When GaBIn2P4 [P-4m2] (2 + 2 superlattice) is calculated with DFT-PBE (remark: doubtful), the electron band mass is 0.15 m₀.
When a 2D sheet of MoSeTe (two layers, parallel, Te over Mo) is calculated with PBE+D3(BJ), the a-axis lattice constant is 3.387 Å, the average nearest-neighbor distance is 2.596 Å, the thickness d from the bottommost to the topmost atom is 10.12 Å and the center-to-center interlayer distance is 6.627 Å.
When Ni4GaGeAl2 [P4/mmm] (2 + 2 superlattice) is calculated with MACE-MPA-0 (machine-learned potential), the V/N is 12.3 Å³ per atom.
We ran rev-vdW-DF2 on Hf3Zr3AlSn [R3] (1 + 1 superlattice) and found that its DOS near E_F (about ±0.4 eV) is 1.152 states/eV per atom.
When ZrTiCl2F2 [P-3m1] (2 + 2 superlattice) is calculated with DFT-PBEsol (remark: doubtful: it includes the strain energy of another functional's geometry), the ΔE_f is -1.88 eV per atom.
When a 2D sheet of ScBiSe2Te (two layers, parallel, Te over a deeper Se) is calculated with DFT (LDA) (remark: doubtful: the gap is so narrow that the bands may be crossed or inverted), the theoretical band gap is 0.02 eV.
When SnGeSi2O8 [Pm] (2 + 2 superlattice) is calculated with DFT-PBEsol, the harmonic mean of the directional hole effective masses is 1.416 m₀.
When a 2D sheet of platinum(IV) selenide (PtSe2) (two layers, turned 180°, Se over Se) is calculated with DFT (r2SCAN), the electron affinity χ is 4.59 eV.
We ran DFT-PBE on ScGaN2 [P4/mmm] and found that its V/N is 10.8 Å³ per atom.
We ran DFT-PBE on GaBiSb2Se6 [P1] (2 + 2 superlattice) and found that its average bond length from Ga to its 3 closest atoms is 2.441 Å.
When InGaAl4P2As4 [Pmm2] (1 + 1 superlattice) is calculated with PET-OMAD-S (machine-learned potential), the V/N is 22.8 Å³ per atom.
When a 2D sheet of tin(IV) sulfide (SnS2) (two layers, parallel, S over a deeper S) is calculated with hybrid DFT (HSE06), the theoretical band gap is 2.35 eV.
We ran DFT (r2SCAN) on ZrTaCN [R3m] and found that its DOS near E_F (about ±0.4 eV) is 0.285 states/eV per atom.
When AlInGa2N2As2 [Pc] (2 + 2 superlattice) is calculated with MACE-MPA-0 (machine-learned potential), the V/N is 17.7 Å³ per atom.
We ran PET-MAD-S 1.6 (machine-learned potential) on AgLi2Bi [Fm-3m] (remark: doubtful: the cell's symmetry or starting geometry may have kept it from a lower structure) and found that its ΔE_f is -0.37 eV per atom.
When HfZrSO [P-6m2] (2 + 2 superlattice) is calculated with DFT-PBEsol, the DOS near E_F (about ±0.4 eV) is 0.151 states/eV per atom.
We ran DFT (LDA) on CdZn3Se2Te2 [P3m1] (remark: doubtful) and found that its Voigt–Reuss–Hill shear modulus is 18.65 GPa, its E_Hill is 50.45 GPa, its single-crystal elastic constant C11 is 78.44 GPa, its single-crystal elastic constant C12 is 49.80 GPa, its single-crystal elastic constant C13 is 36.35 GPa and its single-crystal elastic constant C33 is 113.0 GPa.
When CdMgO2 [P-4m2] is calculated with DFT-PBEsol, the electron band mass is 0.21 m₀.
When NbAl5 [P6322] is calculated with DFT-PBE (remark: doubtful), the DOS near E_F (about ±0.4 eV) is 0.496 states/eV per atom.
We ran DFT-PBEsol on Be4CuCd [F-43m] (remark: doubtful) and found that its DOS near E_F (about ±0.4 eV) is 0.157 states/eV per atom.
We ran MACE-MPA-0 (machine-learned potential) on SrBaHfZrO6 [P4mm] (1 + 1 superlattice) and found that its V/N is 14.8 Å³ per atom.
When a 2D sheet of InGaSSe is calculated with PBE+D3(BJ), the theoretical smallest direct gap is 1.300 eV.
When a 2D sheet of titanium(IV) selenide (TiSe2) is calculated with WC, the ionization potential (IP) is 6.10 eV.
We ran PET-OMat-S (machine-learned potential) on MoWGe2Si2 [Cmmm] (1 + 1 superlattice) and found that its V/N is 14.5 Å³ per atom.
When NbMo3 [R-3m] is calculated with rSCAN, the theoretical band gap is 0.00 eV.
When Ta4MoWCo2 [P4/mmm] (1 + 1 superlattice) is calculated with EAM (force field), the Voigt–Reuss–Hill shear modulus is 51.83 GPa, the E_Hill is 140.8 GPa, the Hill-averaged Poisson ratio is 0.359, the aggregate compressional wave velocity V_P is 4.010 km/s, the transverse acoustic velocity v_T in polycrystalline form is 1.881 km/s and the θ_D^el is 250.8 K.
When CsKNa2Au4 [Pmmm] (3 + 3 superlattice) is calculated with MACE-MPA-0 (machine-learned potential), the ΔE_f is -0.27 eV per atom.
We ran PET-MAD-S 1.6+D3(BJ) (machine-learned potential) on Sr2SeS [P4/mmm] (3 + 3 superlattice) and found that its V/N is 28.7 Å³ per atom.
We ran DFT-PBEsol on Cs2Se [Fm-3m] and found that its ΔE_f is -1.10 eV per atom.
When a 2D sheet of NiSO (two layers, turned 180°, O over S) is calculated with DFT (LDA), the DOS near E_F (about ±0.2 eV) is 0.983 states/eV per atom, the spin polarization near the Fermi level is -5.60 % and the maximum local spin moment is 0.469 Bohr magnetons.
We ran DFT-PBEsol on La6LuSc [Pmm2] (2 + 2 superlattice) and found that its V/N is 32.2 Å³ per atom.
We ran PBE+D3(BJ) on NbWSe4 [P-6m2] and found that its a-axis lattice constant is 3.348 Å, its unit-cell parameter c is 12.65 Å, its ρ is 8.011 g/cm³, its average nearest-neighbor distance is 2.564 Å and its average bond length from Se to its 3 closest atoms is 2.564 Å.